Computed values

moganite (SiO₂), +3% biaxial strain in the (100) plane; r2SCAN+rVV10; calculated band gap 6.42 eV; vs measured: unstrained SiO2 (amorphous): band gap 8.8 eV (photoconductivity threshold taken as the gap)
Au₂Ca₂SeTeF₂ [#99], on the lattice of Ca2Ag2SeTeF2; HISS; calculated band gap 1.31 eV
Ga₂Al₂SbAs₃ [#25], +1.5% biaxial strain in the (001) plane, other dimensions held; PBEsol; calculated band gap 0.43 eV
IrCuK₂H₆ [#164], +1% biaxial strain in the (0001) plane; DD-r2SCANH; calculated band gap 4.53 eV
Cu₂AgSbSe₄ [#121], on the lattice of AgCu2PSe4; PBEsol; calculated band gap 0.00 eV
Al₅P₂As₂Sb [#44]; LDA; calculated band gap 0.87 eV
CuCd₅ [#123]; optB88-vdW; calculated band gap 0.00 eV
2H-AlCuO₂, -3% uniaxial strain along [1-100]; HSE06; calculated band gap 3.50 eV
Ga₅N₂PAs₂ [#8]; HISS+SOC; calculated band gap 1.32 eV
CdZnIn4O8 [R3m]; LDA; calculated band gap 0.43 eV
CaGa2O4 [P21]; HSE06; calculated band gap 4.80 eV
RbK₃S₂ [#115], at 0.5 GPa; HSE06; calculated band gap 3.16 eV
ZnNiIrBa [#160]; HSE06; calculated band gap 0.00 eV
Al₂GaN₂P [#156], -1.5% uniaxial strain along [11-20]; r²SCAN; calculated band gap 0.00 eV
SrAgI2Br [C2], on the lattice of BaAgI2Br; HSE06; calculated band gap 3.47 eV
cubic Na₃Sb [#225], +0.5% uniaxial strain along [001]; vdW-DF-cx; calculated band gap 0.49 eV; vs measured: Na3Sb (hexagonal, P63/mmc): band gap 1.1 eV (n-type photocathode)
tetragonal CsO2 [I4/mmm]; r²SCAN; calculated band gap 0.00 eV
TaHf₂Se₃Te₃ [#156], -4.5% biaxial strain in the (0001) plane; optB88-vdW; calculated band gap 0.00 eV
Ta2ZnAl [Amm2]; HSE06; calculated band gap 0.00 eV
RhPSe [#198]; HISS; calculated band gap 2.27 eV
Cd₄Se₃S [#38]; DSH+SOC; calculated band gap 2.10 eV
InCuIrZr [#216]; HSE03; calculated band gap 0.00 eV
FeAsSiO [P4mm]; AM05 (remark: not the ground state); calculated band gap 0.00 eV
ZnPtMg [#38]; BLYP; calculated band gap 0.00 eV
Ni₂Rh₃ [#12]; HSE06; calculated band gap 0.00 eV
Sn₂Pb₂Se₃Te [#47]; r2SCAN+rVV10; calculated band gap 0.00 eV
1T-PtSe₂, +2.25% shear strain between [11-20] and [0001]; HSE06+D3(BJ) (remark: doubtful: it relaxed to a cell whose proportions differ from the given one's by over 8%); calculated band gap 0.00 eV; vs measured: PtSe2 (1T, P-3m1): band gap 0.62 eV (film, bilayer, scanning tunneling spectroscopy)
In₆PSb₄As [#5]; PBEsol; calculated band gap 0.00 eV
NiPtF6 [R-3], +1.5% biaxial strain in the (10-10) plane, other dimensions held; HSE06; calculated band gap 4.37 eV
RhV [#123]; r2SCAN+rVV10; calculated band gap 0.00 eV
BiLaRb₂S₄ [#10]; CAM-B3LYP; calculated band gap 5.12 eV
Zn₃PbSe₃Te [#156]; HSE06; calculated band gap 1.24 eV